Computed values

Y2Pt3Pd3 (space group Pmmm) | vdW-DF2 | DOS within ~0.4 eV of E_F 0.640 states/eV per atom
Y2Ir3GaSi4 (space group P-4m2), Cd substituting for Ga (Cd_Ga), 1 in 4 | GGA-PBEsol | ΔE_sub 0.62 eV
K2OsO2Cl4 (space group I4/mmm), (101) surface, 21.7 Å film | HSE (remark: doubtful: the cells may differ in a second way, such as a distortion that only some of them made, so their differences needn't come from the stated change) | computed E_g 3.35 eV
anatase (titanium dioxide), Ge substituting for Ti (Ge_Ti), 1 in 18 | HSE | unit-cell edge length a 3.754 Å | unit cell dimension c 9.584 Å | mean dopant-site bond length (CN = 6) 1.894 Å | volume change per atom -0.375 %
La2Ag3CuAl4 (space group P-4m2) | PET-MAD-S 1.6 (machine-learned potential) | ΔE_f -0.39 eV atom⁻¹
rock-salt uranium antimonide, (001) surface, 15.2 Å film | DFT-LDA | magnetic moment 1.29 μB per atom
HfPtSi (space group Pnma), As substituting for Si, 1 in 8 | GGA-PBEsol | ΔE_sub 0.86 eV
SnSeTe (space group C2/m), (100) surface, 5.8 Å film | GGA-PBEsol | electron affinity χ 5.52 eV
Zr4CuN2 (space group P2_1/m), W substituting for Zr (W_Zr) (16-fold site), 1 in 16 | HISS | DOS within ~0.4 eV of E_F 0.270 states/eV per atom
ZrTiMoCu (space group F-43m), Cr substituting for Ti (Cr_Ti), 1 in 8 | r²SCAN | unit-cell edge length a 6.396 Å | mean dopant-site bond length (CN = 8) 2.762 Å | volume change per atom -0.407 %
KSnFBr2 (space group P2_1/m) | HSE06+D3 | volume 28.2 Å³/atom
LaInOSe2 (space group P4/nmm), (101) surface, 7.8 Å film | r²SCAN | electron affinity χ 2.60 eV